DFT results

We ran LDA on perovskite SrTiO3 with 1 Hf for Ti in 4 formula units (stress-free, space group P1, pseudocubic axes a ≤ b ≤ c) (remark: not checked against measurements; its symmetry isn't settled) and found that its lattice parameter along the a axis is 3.878 Å, its unit-cell dimension b is 3.881 Å, its c-axis lattice constant is 3.950 Å, its Vf.u. is 59.45 Å^3, its average inter-octahedral bond angle at the shared anions is 167.2 ° and its greatest deviation of any interaxial angle from 90° is 0.1 °.

We ran r2SCAN+rVV10 on polar orthorhombic (Pca21) HfO2 with Ba on 3.12% of the cation sites and compensating vacancies on 1.56% of the O sites ((111) film at -1% biaxial strain, one quasi-random Hf31BaO63 cell, uniform polarization reversal through the tetragonal structure) (remark: not checked against measurements) and found that its barrier height for polarization switching is 87.2 meV per formula unit, its relative energy of the reversed state (initial state = 0, dopants not redistributed) is 65.3 meV per formula unit, its Ps along c (ΔP/2) is 50.8 μC/cm2 and its spontaneous polarization along the film normal is 29.9 μC/cm2.

When brookite TiO2 with 2 Al substituting for Ti and 1 O vacancy per 16 formula units (one quasi-random cell, stress-free, space group P1) is calculated with r2SCAN+rVV10 (remark: not checked against measurements; the brookite cell's phonons weren't tested), the shortest cell length is 5.106 Å, the median cell edge length is 5.433 Å, the length of the longest unit-cell vector is 9.138 Å, the Vf.u. is 31.69 Å^3 and the maximum atomic offset with respect to the ideal structure is 0.39 Å.

When Ru(Me-amd)2(CO) adsorbed on Ru(10-15) (Me-amd: N,N'-dimethylacetamidinate) is calculated with rev-vdW-DF2 (remark: this method missed its lab check; some starts fell apart, so it may be short-lived), the E_form (ref. Ru(s), CH4(g), NH3(g), H2O(g), H2(g)) is 5.83 eV.

We ran G0W0 from r2SCAN + r2SCAN relaxation energies on Al-site As in MgAl2O4 spinel (Fd-3m, cubic) (remark: the host's gap may be too narrow; not converged with the cell's size; not checked against measurements) and found that its ε(0/+2) − Ev is 4.42 eV and its ε(-2/0) − Ev is 7.00 eV.

We ran HSE06-D3//r2SCAN+rVV10 on 1,2,4-triazole adsorbed on Si0.5Ge0.5(100)-(2×1), with one H on each dimer atom (coverage 0.82 per nm², intact) (remark: not checked against measurements; one random arrangement of the alloy) and found that its adsorption energy, negative when adsorption is favourable is -0.33 eV.

When Ta substituting for Zr in free-standing monolayer 1T-ZrS2 is calculated with rev-vdW-DF2 (remark: not checked against measurements), the formation energy when neutral (from bcc Ta and hcp Zr) is 2.01 eV.

We ran r²SCAN on Al-site Au in InAl7N8 (Cm, monoclinic) (an ordered alloy, on the 4b site with 4 N neighbours at a mean 1.90 Å) and found that its nearest-neighbour Au–N distance, charge state +2 is 2.04 Å, its displacement of Au from the lattice site in charge state +2 is 0.06 Å, its nearest-neighbour Au–N distance, charge state -1 is 2.17 Å, its displacement of Au from the lattice site in charge state -1 is 0.17 Å, its nearest-neighbour Au–N distance, charge state -2 is 2.23 Å and its displacement of Au from the lattice site in charge state -2 is 0.30 Å.

We ran transition-state theory on r2SCAN+rVV10 on one He atom in organosilicate glass (SiCOH) with one methyl group to three Si (modelled as Si30C10O55H30) (at one cell's bottleneck, in a ring of 13 Si and 13 O atoms, centred 1.6 Å from the nearest atom of the undisturbed glass, closest contact He to H 2.15 Å) (remark: not checked against measurements; the glass is a bond-switching model; uncertain by an order of magnitude or more; a real film may be far more permeable) and found that its decadic logarithm of the gas permeability coefficient in mol·m⁻¹·s⁻¹·Pa⁻¹ for that cell at infinite dilution and 25 °C is -16.2, its decadic logarithm of the gas permeability coefficient in mol·m⁻¹·s⁻¹·Pa⁻¹ for that cell at infinite dilution and 200 °C is -15.0 and its decadic logarithm of the gas permeability coefficient in mol·m⁻¹·s⁻¹·Pa⁻¹ for that cell at infinite dilution and 400 °C is -14.4.

We ran r²SCAN on an O atom (bonded to 1 In, 2 Ga and 1 Zn; 2.70 Å from the defect) at an O vacancy (charge 0; the missing O was bonded to 1 In, 1 Ga and 1 Zn; nearest metals Zn at 1.6 Å, Ga at 1.9 Å, In at 1.9 Å, Ga at 2.6 Å and Ga at 3.0 Å) in amorphous InGaZnO4 (remark: such values missed their lab check; a learned potential made the glass) and found that its NQCC C_Q for ¹⁷O is -3.82 MHz and its quadrupolar asymmetry is 0.36.

We ran r²SCAN on am-Hf41Si11N48 (without spin, neighbours within 0.45 Å of the summed covalent radii) (remark: a learned potential made the glass) and found that its mean Hf-Hf distance is 3.41 Å, its average first-shell Hf-N distance is 2.21 Å, its average first-shell Hf-Si distance is 2.90 Å, its average first-shell N-Si distance is 1.78 Å and its mean Si-Si distance is 2.43 Å.

We ran rev-vdW-DF2 on an interstitial N atom beneath the Cu(111) surface (2.0 N atoms/nm², most stable site up to 2.15 Å deep) (remark: this method missed its lab check on pure metals) and found that its absorption energy of N relative to NH3(g) − 3/2 H2(g) (negative = exothermic) is 2.48 eV and its energy referenced to nitrogen adsorbed on the surface is 0.28 eV.